Computed values

- wurtzite GaN (space group P63mc), Ir on Ga's site, charge -1, spin 3/2, about C3v symmetry, nucleus: Ga with 4 N at 1.93 to 1.95 Å, 6.38 Å from the atom with the most spin, mean of 6 alike: DFT-HSE06 (remark: the isotropic part lacks core polarization) isotropic ⁶⁹Ga hyperfine coupling a 2.36 MHz, axial ⁶⁹Ga hyperfine coupling b (A∥ = a + 2b) 0.15 MHz